{"formula": "MoSTe", "case": "sheet, -2% uniaxial strain along a shortest lattice vector", "xc": "r2SCAN", "harmonic mean of the directional hole effective masses [m0]": 5.665, "elastic strain energy [meV atom⁻¹]": 4.612, "uniaxial stress as force per unit width (positive for tension) [N/m]": -2.306}
{"formula": "intermetallic ZrAl2Sn", "sg": "Pmm2", "case": "+2% uniaxial deformation along [100], cell otherwise fixed", "xc": "WC", "remark": "doubtful", "avg. Fermi velocity v_F [10⁵ m/s]": 4.700}
{"formula": "Ti2Mo2SeTe7", "sg": "P3m1", "xc": "LDA", "density of states N(E) averaged over approximately E_F ± 0.4 eV [states/eV per atom]": 0.459}
{"formula": "BiAgAsI", "sg": "Pmc2_1", "xc": "PBE", "density of states N(E) averaged over approximately E_F ± 0.4 eV [states/eV per atom]": 0.360}
{"formula": "yttrium scandium indium nitride (Y3ScIn2N6)", "sg": "Pmmm", "xc": "r2SCAN", "atomic volume [Å³ per atom]": 13.6}
{"formula": "GeSi3", "sg": "P-3m1", "xc": "GFN1-xTB (tight binding)", "atomic volume [Å³ per atom]": 22.6}
{"formula": "barium bismuth antimonide (Ba4BiSb)", "sg": "I4mm", "case": "under biaxial strain of -2% in the (001) plane", "xc": "PBEsol", "remark": "doubtful", "density of states N(E) averaged over approximately E_F ± 0.2 eV [states/eV per atom]": 0.717}
{"formula": "PbCsBr2I", "sg": "Amm2", "case": "uniaxially strained by -1.5% along [100]", "xc": "PBEsol", "atomic volume [Å³ per atom]": 43.2}
{"formula": "GeSi2N4", "sg": "Cc", "xc": "HSE06@PBE", "calculated band gap E_g [eV]": 4.96}
{"formula": "barium lead hafnium oxide (BaPbHf2O6)", "sg": "Amm2", "xc": "PBEsol", "harmonic mean of the directional hole effective masses [m0]": 0.776}
{"formula": "lead tin telluride (Pb6SnTe7)", "sg": "R-3", "xc": "rSCAN", "remark": "doubtful", "effective mass of electrons [m0]": 0.14}
{"formula": "FePtNi6", "sg": "P4/mmm", "case": "+1% biaxial strain in the (110) plane", "xc": "LDA", "density of states N(E) averaged over approximately E_F ± 0.2 eV [states/eV per atom]": 1.299, "spin polarization near E_F [%]": -58.98, "maximum site-projected spin moment [μB]": 2.728}